Computed values

Calculations on the gas-phase protolysis TiBr4 + PH3 → Ti(PH2)Br3 + HBr with ωB97X-D3(BJ) yield a Ti-Br distance (reacting bond in the first reactant) of 2.30 Å, a Ti-Br Mayer bond order (reacting bond in the first reactant) of 1.24, a Hirshfeld charge on the Ti in the first reactant of 0.30 e, a H-P distance (reacting bond in the second reactant) of 1.42 Å and a H-P Mayer bond order (reacting bond in the second reactant) of 0.98.